1. clean Cu(111), ordered monolayer of the thiol C8H18S (R-SH → RS* + ½ H2, R = octyl), molecular coverage 5.21 nm⁻², 2 per periodic cell: optB88-vdW on rev-vdW-DF2 geometries (remark: this kind of calculation missed its lab check; without the metal adatoms that real thiolates bind; such changes were mostly too negative; noisy by about 0.05 eV) change in work function after coating (Δφ) -1.30 eV